formula & space group & system & theory & density of states within about 0.4 eV of the Fermi energy [states/eV per atom] \\
\hline
Hf3Zr2TiN6 & P-3m1 & C replacing N (site 2 of 3), site fraction 1/24 & r²SCAN+D3(BJ) & 0.316 \\
V3Al & Cmmm & neutral vanadium monovacancy (next to 14 V), periodic cell with 36 atoms & HISS & 0.658 \\